| Formula | Symmetry | System | Theory | Remark | τ_ideal (true shear stress, first peak) [GPa] | γ_eng at τ_peak [%] |
|---|---|---|---|---|---|---|
| ruthenium (Ru) | Fm-3m | (111)[11-2] shear test under a steady hydrostatic tensile preload of 2 GPa, otherwise free to deform, stress and strain zeroed after preloading | r2SCAN | not checked against measurements; in r2SCAN an instability sets in before the peak | 23.5 | 21 |